With r²SCAN, we obtain for La₄PtGa₁₂ in Im-3m a ρ_calc of 7.55 g/cm3, an energy above the convex hull of competing phases of 97 meV/atom, an atomisation energy per atom of 3.92 eV atom⁻¹ and a DOS at E_F of 0.24 per eV per atom. With optB86b-vdW, we obtain for Pb₅As₄ in P-3m1 a formation energy of 0.03 eV atom⁻¹.